Calculated properties

tetragonal PdGa5 intermetallic (I4/mcm), (101) facet, outermost layer 3 Ga, subsurface Ga by r2SCAN meta-GGA -> electron work function 4.24 eV
monoclinic chromium(II,III) fluoride (Cr2F5) (C2/c) by r2SCAN+U -> E_hull 10 meV atom⁻¹, mass density 3.70 g/cc
olivine-type magnesium thioaluminate, beryllium-for-aluminum substitution, Wyckoff 4c, x = 0.41, y = 0.25, z = 0.91, in the chemical potential limit that most favors the defect by r2SCAN with HSE06 band edges -> formation energy for EF in the middle of the band gap 0.23 eV
monoclinic O9Ta2Te2 (P21/c), tantalum-on-tellurium antisite defect, 4e (0.46, 0.06, 0.83) by HSE06 hybrid DFT -> (+/0) level relative to the valence band maximum 3.19 eV, (+/0) level's depth below the conduction band minimum 1.48 eV, (2-/3-) level relative to the valence band maximum 4.08 eV, (2-/3-) level's depth below the conduction band minimum 0.60 eV
rhombohedral bismuth zinc oxide BiZnO3 (R3), interstitial hydrogen atom, in equilibrium with the competing phases the host would decompose into by r2SCAN with HSE06 band edges (remark: further charges may be stable) -> formation energy for EF in the middle of the band gap 0.45 eV
monoclinic calcium peroxide (CaO2) (C2/c), interstitial hydrogen atom by r2SCAN with HSE06 band edges (remark: further charges may be stable) -> number of unpaired electrons (q = 0) 1, number of unpaired electrons (q = -1) 0.00
InAsS4 (I-4), interstitial H by r2SCAN+rVV10 with HSE06 band edges (remark: further charges may be stable) -> ZPL energy for hole capture by the -1 charge state 1.62 eV, Franck–Condon relaxation energy on hole trapping by the -1 charge state 0.74 eV, photoluminescence peak energy for radiative recombination of a valence-band hole with the defect in charge state -1 0.89 eV, free-to-bound emission linewidth at 300 K (hole capture in charge state -1) 0.47 eV
Nb2PdS6 (C2/m), dilute Al solute by r2SCAN+rVV10 (remark: it replaces Pd; with a chemical potential of -0.91 eV for the replaced atom) -> dissolution energy from the elemental solute -1.79 eV
Cu2InAlSeS3 (P1), (100) surface, ending in S over Al, from the bulk band edges by r2SCAN meta-GGA -> electron affinity 4.43 eV
InGaZnO4 (P2/m), N on O's site, an ordered alloy by HSE06 hybrid DFT -> net spin magnetic moment ms at defect charge 0 1 μ_B, net spin magnetic moment ms at defect charge -1 0 μ_B
trigonal barium tetragermanate (BaGe4O9) (P321), germanium interstitial by r2SCAN with HSE06 band edges (remark: further charges may be stable; The perfect crystal gains by a distortion that a defect or a carrier set off in another calculation, so it is probably unstable at 0 K, and these numbers are for the undistorted form) -> PL band width W(300 K) for electron capture by the +4 state 0.67 eV
Ca2TiO4 (Fddd), (001) surface, ending in 2 O over Ca2Ti by r2SCAN meta-GGA -> specific surface energy 0.89 J/m^2